Calculations on As2KMg2Rb in P4mm, tetragonal with PET-OMAD-S (machine-learned potential) yield a mean atomic volume of 27.3 Å³/atom.

Calculations on AuCuIn2Se4 in I-4 with PBEsol+D3(BJ) yield a computed band gap of 0.00 eV.

Calculations on Be2Zn4S2TeSe3 in C2 with GLLB-SC yield a computed lowest direct bandgap of 2.869 eV.

Calculations on BiLiS2 in R-3m, rhombohedral with WC yield a mean atomic volume of 27.6 Å³/atom.

Calculations on AgBaGe3 in I4mm, tetragonal with r²SCAN yield an intrinsic resistivity at 300 K of 20.1 μΩ-cm.

Calculations on TaTiCN in Pmn21 with optB88-vdW (remark: doubtful: it includes the strain energy of another functional's geometry) yield an E_f of -1.14 eV/atom.

With r²SCAN+rVV10, we obtain for ClHPbSe in C2/m, monoclinic a mean atomic volume of 24.3 Å³/atom.

With rev-vdW-DF2, we obtain for InNSc2Y in P4/mmm, tetragonal a computed band gap of 0.00 eV.

With r²SCAN, we obtain for As5Ga2In3 in I-4m2, tetragonal a lowest ω_opt(Γ) (< 0 if imaginary) of 46.59 cm^-1, an average lattice thermal conductivity at 300 K of 16.10 W/m-K, a lattice thermal conductivity κ⊥ (normal to c) at 300 K of 18.12 W/m-K and an orientation-averaged phonon thermal conductivity at 300 K for isotopically pure material of 16.17 W/m-K.

Calculations on Cu2Ti3 in I4/mmm, tetragonal (at a pressure of 8 GPa) with BLYP yield a mean atomic volume of 14.6 Å³/atom.

Calculations on MgO6Sr5 in C2/m, monoclinic with rigid-ion Morse (force field) yield a bulk modulus B0 of 80 GPa.

Calculations on In2AlAs2N in Imm2 with BEEF-vdW yield a mean atomic volume of 22.2 Å³/atom.

Calculations on AlCu2Pd in P4/mmm, tetragonal with vdW-DF3-opt1 yield an E_f of -0.41 eV/atom.

Calculations on Co3CuTa2 in R-3m, rhombohedral with r²SCAN yield a ν (Hill average) of 0.289, a polycrystalline P-wave velocity of 5.638 km s⁻¹, a transverse sound velocity vt of the polycrystalline aggregate of 3.072 km s⁻¹ and a θD from elastic constants of 438.7 K.

With PET-OMAD-S (machine-learned potential), we obtain for Al4InN5 in I-4, tetragonal a bulk modulus B0 of 182 GPa.

With r²SCAN, we obtain for GeN2Na2 in I4/mmm, tetragonal (+1.5% equibiaxial strain in (100)) a computed lowest direct bandgap of 0.917 eV.